When TiMoTaC3 (C2/m) is calculated with DFT (LDA), the computed bandgap energy is 0.00 eV. We ran evGW@r2SCAN on InSb3S2Te4 (Pm) (+1% biaxial strain in the (001) plane) and found that its computed bandgap energy is 0.55 eV.